First-principles data

Q: What does a dielectric-dependent hybrid+SOC give for the Sr0.5Pb0.5ZrO3/BiLuO3 heterojunction, (001) orientation, at the in-plane lattice constant of BiLuO3?
A: The valence band lineup (Sr0.5Pb0.5ZrO3 measured from BiLuO3) is -0.094 eV, the theoretical bandgap of Sr0.5Pb0.5ZrO3 is 4.396 eV and the theoretical bandgap of BiLuO3 is 3.557 eV.

Q: What does HSE06+SOC give for the Ge/AlGaAs (Al fraction 0.75) heterojunction, (110) orientation, at the in-plane lattice constant of Ge?
A: The valence band lineup (Ge measured from Al0.75Ga0.25As) is 1.092 eV, the theoretical bandgap of Ge is 0.716 eV and the theoretical bandgap of Al0.75Ga0.25As is 1.952 eV.

Q: What does a dielectric-dependent hybrid+SOC give for β-Al1.25Ga0.75O3/β-Al1.5In0.25Ga0.25O3 on β-Al1.5Ga0.5O3(−201) (remark: this method failed a lab check: barrier for holes)?
A: The valence band lineup (β-Al1.25Ga0.75O3 measured from β-Al1.5In0.25Ga0.25O3) is -0.221 eV.

Q: What does HSE06+SOC give for the CdMgS (Cd fraction 0.25)/Ge heterojunction, (110) orientation, at the in-plane lattice constant of GaAs?
A: The valence band lineup (Cd0.25Mg0.75S measured from Ge) is -2.883 eV, the theoretical bandgap of Cd0.25Mg0.75S is 3.708 eV and the theoretical bandgap of Ge is 0.711 eV.

Q: What does HSE06+SOC give for Zn0.5625Mg0.4375S0.8125Te0.1875/Ge on Ge(110)?
A: The valence band lineup (Zn0.5625Mg0.4375S0.8125Te0.1875 measured from Ge) is -1.921 eV, the theoretical bandgap of Zn0.5625Mg0.4375S0.8125Te0.1875 is 2.778 eV and the theoretical bandgap of Ge is 0.716 eV.

Q: What does HSE06+SOC give for the AlGaN (Al fraction 0.25)/AlN heterojunction, (0001) orientation, at the in-plane lattice constant of AlN (remark: this method failed a lab check: barrier for holes)?
A: The valence band lineup (Al0.25Ga0.75N measured from AlN) is 0.642 eV.

Task: estimate the HSE06+SOC result for Hg0.125Zn0.875Se0.3125Te0.6875/In0.8125Al0.1875P0.6875Sb0.3125 on InP(110).
Answer: valence band lineup (Hg0.125Zn0.875Se0.3125Te0.6875 measured from In0.8125Al0.1875P0.6875Sb0.3125) -0.193 eV, theoretical bandgap of Hg0.125Zn0.875Se0.3125Te0.6875 1.445 eV and theoretical bandgap of In0.8125Al0.1875P0.6875Sb0.3125 1.028 eV

Q: What does HSE06+SOC give for the In0.125Al0.75Ga0.125N/AlN heterojunction, (0001) orientation, at the in-plane lattice constant of AlN (remark: this method failed a lab check: barrier for holes)?
A: The valence band lineup (In0.125Al0.75Ga0.125N measured from AlN) is 0.480 eV.

Q: What does a dielectric-dependent hybrid+SOC give for the AgSbO3/Ca0.5Pb0.5Sn0.5Ti0.5O3 heterojunction, (001) orientation, at the in-plane lattice constant of BiAl0.75Sc0.25O3?
A: The valence band lineup (AgSbO3 measured from Ca0.5Pb0.5Sn0.5Ti0.5O3) is -0.616 eV, the theoretical bandgap of AgSbO3 is 1.137 eV and the theoretical bandgap of Ca0.5Pb0.5Sn0.5Ti0.5O3 is 3.402 eV.

Task: estimate the HSE06+SOC result for the GaPSb (Sb fraction 0.1875)/Ge heterojunction, (110) orientation, at the in-plane lattice constant of Ge.
Answer: valence band lineup (GaP0.8125Sb0.1875 measured from Ge) -0.558 eV, theoretical bandgap of GaP0.8125Sb0.1875 1.542 eV and theoretical bandgap of Ge 0.716 eV

Task: estimate the a dielectric-dependent hybrid+SOC result for the KNbO3/LaGaO3 heterojunction, (001) orientation, at the in-plane lattice constant of LaGaO3.
Answer: valence band lineup (KNbO3 measured from LaGaO3) 0.055 eV, theoretical bandgap of KNbO3 2.989 eV and theoretical bandgap of LaGaO3 5.822 eV

Task: estimate the a dielectric-dependent hybrid+SOC result for β-Al1.5In0.25Ga0.25O3/β-Al0.5Ga1.5O3 on β-Al0.5Ga1.5O3(−201) (remark: this method failed a lab check: barrier for holes).
Answer: valence band lineup (β-Al1.5In0.25Ga0.25O3 measured from β-Al0.5Ga1.5O3) -0.112 eV

Q: What does HSE06+SOC give for Ge/Al0.625Ga0.375P0.75Sb0.25 on Ge(110)?
A: The valence band lineup (Ge measured from Al0.625Ga0.375P0.75Sb0.25) is 0.800 eV, the theoretical bandgap of Ge is 0.716 eV and the theoretical bandgap of Al0.625Ga0.375P0.75Sb0.25 is 1.579 eV.

Q: What does a dielectric-dependent hybrid+SOC give for La0.5Y0.5Ga0.25Sc0.75O3/KTa0.5Nb0.5O3 on YScO3(001)?
A: The valence band lineup (La0.5Y0.5Ga0.25Sc0.75O3 measured from KTa0.5Nb0.5O3) is -0.002 eV, the theoretical bandgap of La0.5Y0.5Ga0.25Sc0.75O3 is 6.515 eV and the theoretical bandgap of KTa0.5Nb0.5O3 is 3.344 eV.

Task: estimate the a dielectric-dependent hybrid+SOC result for the PbTiO3/KTa0.75Nb0.25O3 heterojunction, (001) orientation, at the in-plane lattice constant of PbTiO3.
Answer: valence band lineup (PbTiO3 measured from KTa0.75Nb0.25O3) 1.172 eV, theoretical bandgap of PbTiO3 2.467 eV and theoretical bandgap of KTa0.75Nb0.25O3 3.524 eV

Task: estimate the HSE06+SOC result for the In0.4375Al0.125Ga0.4375P/ZnMgSe (Zn fraction 0.625) heterojunction, (110) orientation, at the in-plane lattice constant of GaAs.
Answer: valence band lineup (In0.4375Al0.125Ga0.4375P measured from Zn0.625Mg0.375Se) 0.687 eV, theoretical bandgap of In0.4375Al0.125Ga0.4375P 2.121 eV and theoretical bandgap of Zn0.625Mg0.375Se 2.685 eV

Task: estimate the a dielectric-dependent hybrid+SOC result for the BiGa0.75Sc0.25O3/SrTiO3 heterojunction, (001) orientation, at the in-plane lattice constant of BiGa0.75Sc0.25O3.
Answer: valence band lineup (BiGa0.75Sc0.25O3 measured from SrTiO3) 0.676 eV, theoretical bandgap of BiGa0.75Sc0.25O3 3.271 eV and theoretical bandgap of SrTiO3 3.441 eV

Task: estimate the a dielectric-dependent hybrid+SOC result for the Ba0.5Pb0.5ZrO3/LaScO3 heterojunction, (001) orientation, at the in-plane lattice constant of Ba0.5Pb0.5ZrO3.
Answer: valence band lineup (Ba0.5Pb0.5ZrO3 measured from LaScO3) 0.363 eV, theoretical bandgap of Ba0.5Pb0.5ZrO3 4.388 eV and theoretical bandgap of LaScO3 5.953 eV

Task: estimate the a dielectric-dependent hybrid+SOC result for the SrHfO3/BaTiO3 heterojunction, (001) orientation, at the in-plane lattice constant of SrHfO3.
Answer: valence band lineup (SrHfO3 measured from BaTiO3) -0.924 eV, theoretical bandgap of SrHfO3 6.437 eV and theoretical bandgap of BaTiO3 3.042 eV

Task: estimate the a dielectric-dependent hybrid+SOC result for the KTaO3/Ca0.5Pb0.5SnO3 heterojunction, (001) orientation, at the in-plane lattice constant of SrTiO3.
Answer: valence band lineup (KTaO3 measured from Ca0.5Pb0.5SnO3) -1.065 eV, theoretical bandgap of KTaO3 3.854 eV and theoretical bandgap of Ca0.5Pb0.5SnO3 3.514 eV

Q: What does HSE06+SOC give for In0.8125Al0.1875As/Cd0.6875Mg0.3125S0.625Te0.375 on CdSe0.9375Te0.0625(110)?
A: The valence band lineup (In0.8125Al0.1875As measured from Cd0.6875Mg0.3125S0.625Te0.375) is 0.669 eV, the theoretical bandgap of In0.8125Al0.1875As is 0.396 eV and the theoretical bandgap of Cd0.6875Mg0.3125S0.625Te0.375 is 1.605 eV.

Task: estimate the a dielectric-dependent hybrid+SOC result for the KTa0.25Nb0.75O3/KNbO3 heterojunction, (001) orientation, at the in-plane lattice constant of KTa0.25Nb0.75O3.
Answer: valence band lineup (KTa0.25Nb0.75O3 measured from KNbO3) -0.046 eV, theoretical bandgap of KTa0.25Nb0.75O3 3.019 eV and theoretical bandgap of KNbO3 2.891 eV

Q: What does a dielectric-dependent hybrid+SOC give for the K0.5Na0.5NbO3/SrHf0.5Ge0.5O3 heterojunction, (001) orientation, at the in-plane lattice constant of KTa0.25Sb0.75O3?
A: The valence band lineup (K0.5Na0.5NbO3 measured from SrHf0.5Ge0.5O3) is 0.385 eV, the theoretical bandgap of K0.5Na0.5NbO3 is 3.000 eV and the theoretical bandgap of SrHf0.5Ge0.5O3 is 7.042 eV.

Q: What does HSE06+SOC give for GaAs0.125Sb0.875/CdSe on InAs(110)?
A: The valence band lineup (GaAs0.125Sb0.875 measured from CdSe) is 1.415 eV, the theoretical bandgap of GaAs0.125Sb0.875 is 0.459 eV and the theoretical bandgap of CdSe is 1.382 eV.